Calculated properties

The reaction AlMe3 → AlMe2* + Me* (dissociative adsorption) on bare wurtzite ZnO(10-10) (1.34 nm² cell) was studied in r2SCAN+rVV10 (remark: this method missed its lab check on barriers), where its energy barrier measured from the adsorbed state equals 1.33 eV, its transition state energy with respect to the isolated reactants equals -1.14 eV, its reverse barrier height Eb,rev equals 0.13 eV and its overall activation energy, largest rise from any state to a later one equals 1.33 eV.